{"formula": "AsP", "sg": "No. 10", "case": "2D form, 3-layer slab", "xc": "optB88-vdW", "electronic density of states near the Fermi level (within about 0.2 eV) [states/eV per atom]": 0.175}
{"formula": "NaSr3RuO6", "sg": "R-3c", "case": "neutral Na vacancy, 44-atom cell", "xc": "DFT-r2SCAN", "remark": "not the ground state; doubtful: two programs disagree under PBEsol", "total spin moment m_s of the cell [μ_B]": 11}
{"formula": "Rh₂Ni₃", "sg": "No. 166", "case": "(0001) surface plane, film thickness 10.3 Å", "xc": "DFT-PBEsol", "electronic density of states near the Fermi level (within about 0.2 eV) [states/eV per atom]": 1.699, "spin polarization P close to the Fermi level [%]": -39.27, "maximum atom-resolved spin moment [μ_B]": 0.871}
{"formula": "Sr₅Bi₂O₂", "sg": "No. 123", "case": "Ca(Sr) (14-fold site), 1 of 20 replaced", "xc": "PBE0", "computed max. energy gap near E_F [eV]": 1.919, "computed E_LUMO − E_HOMO [eV]": 1.919}
{"formula": "Ta4Co5Sb5", "sg": "I-4", "case": "neutral Co vacancy (7-fold site), 28-atom cell", "xc": "DFT (LDA)", "computed max. energy gap near E_F [eV]": 0.785, "computed E_LUMO − E_HOMO [eV]": 0.000}
{"formula": "monoclinic Cu2SiS3", "sg": "Cc", "case": "Sb substituting for Si, 1 in 6", "xc": "DFT-HSE06", "substitutional energy [eV]": 2.53}
{"formula": "Ga2AlP3", "sg": "Cc", "case": "(010) surface, 17.3 Å film", "xc": "DFT-PBEsol", "electron affinity (EA) [eV]": 4.42}
{"formula": "Heusler MgNi₂In", "case": "Pb(Mg), 1 of 8 replaced", "xc": "PET-MAD-S 1.6 (machine-learned potential)", "substitutional energy [eV]": 1.43}
{"formula": "RuRh₃", "sg": "No. 221", "xc": "DFT-r2SCAN", "electronic density of states near the Fermi level (within about 0.2 eV) [states/eV per atom]": 1.151, "average v_F [10⁵ m/s]": 5.183}
{"formula": "stannite Cu₂CdSnS₄", "case": "Ge(Cd), 1 of 4 replaced", "xc": "PET-OMat-S (machine-learned potential)", "substitutional energy [eV]": 1.44}
{"formula": "Cs₂NbSeCl₅", "sg": "No. 107", "case": "Br(Se), 1 of 4 replaced", "xc": "DFT-PBEsol", "total spin moment m_s of the cell [μ_B]": 1, "maximum atom-resolved spin moment [μ_B]": 0.551}
{"formula": "Y₂PtSi₃", "sg": "No. 191", "case": "Ge(Si), 1 of 12 replaced", "xc": "AM05", "remark": "doubtful: it includes the strain energy of another functional's geometry", "substitutional energy [eV]": 0.32}
{"formula": "ordered Mg₀.₂Hg₀.₈Se₀.₈Te₀.₂", "sg": "No. 119", "xc": "DFT-r2SCAN", "volume per atom [Å³ per atom]": 30.1}
{"formula": "Ba₂ZnO₃", "sg": "No. 15", "case": "Co(Zn), 1 of 4 replaced", "xc": "DFT-HSE06", "computed max. energy gap near E_F [eV]": 3.572, "computed E_LUMO − E_HOMO [eV]": 3.572, "total spin moment m_s of the cell [μ_B]": 3, "maximum atom-resolved spin moment [μ_B]": 2.531}
{"formula": "Ta3W2Mo2", "sg": "P-1", "xc": "DFT-PBEsol", "volume per atom [Å³ per atom]": 16.3}
{"formula": "BeHg₄Te₅", "sg": "No. 8", "case": "(010) surface plane, film thickness 4.5 Å", "xc": "DFT-r2SCAN", "ionisation energy [eV]": 5.31}
{"formula": "M-type LuTaO₄", "sg": "No. 15", "case": "Al(Ta), 1 of 4 replaced", "xc": "OFR2", "total spin moment m_s of the cell [μ_B]": 2, "maximum atom-resolved spin moment [μ_B]": 0.550}
{"formula": "ZrMo₂N₃", "sg": "No. 193", "xc": "r2SCAN+SOC", "ΔH_f [eV atom⁻¹]": -0.82}
{"formula": "PbSnSSe", "sg": "No. 160", "case": "neutral Va(Sn) (next to 6 Se), 32-atom supercell, elemental reference states", "xc": "PET-MAD-S 1.6 (machine-learned potential)", "formation enthalpy [eV]": 0.70}
{"formula": "Pt₂In₃", "sg": "No. 164", "case": "Pb(In) (6-fold site), 1 of 18 replaced", "xc": "BLYP", "electronic density of states near the Fermi level (within about 0.4 eV) [states/eV per atom]": 0.288}
{"formula": "Ge₁₁Si", "sg": "No. 115", "xc": "DFT-HSE06", "computed max. energy gap near E_F [eV]": 0.835, "computed E_LUMO − E_HOMO [eV]": 0.835}
{"formula": "Ti₆CuNi", "sg": "No. 123", "xc": "RPA@r2SCAN", "Ti₃Cu–Ti₃Ni mixing energy (P4/mmm endmembers as reference) [meV atom⁻¹]": 6.938}
{"formula": "VIn₇Se₈", "sg": "No. 8", "case": "far configuration", "xc": "DFT (LDA)", "remark": "doubtful: it includes the strain energy of another functional's geometry", "pair interaction energy (negative = attractive) [eV]": -0.099}
{"formula": "PtPd₂Au", "sg": "No. 166", "case": "(112̄0) surface plane, film thickness 11.1 Å", "xc": "optB88-vdW", "work function Φ [eV]": 5.29}